| crystal | symmetry | case | method | remark | E_surf [J m-2] |
|---|---|---|---|---|---|
| YMnCo4 | I-4m2 | (211) surface | r2SCAN | - | 1.96 |
| TiNbRu2(110) surface | Fm-3m, cubic | - | PBEsol | - | 2.31 |
| Na4Ag3Al10Si4(001) surface | P4/nmm, tetragonal | - | r2SCAN | - | 0.27 |
| olivine-type lithium zinc bromide(011) surface | - | - | r2SCAN+rVV10 | - | 0.22 |
| Sb2B3N3(01-11) surface | P321, trigonal | - | r2SCAN+rVV10 | - | 1.32 |
| Ba4Bi2Te(321) surface | I-42d, tetragonal | - | r2SCAN+rVV10 | - | 0.62 |
| AlGe8Sb(010) surface | Imm2, orthorhombic | - | r2SCAN+rVV10 | may be polar | 1.00 |
| Ge2Sb2S7 | Fdd2 | (001) surface | r2SCAN | - | 0.23 |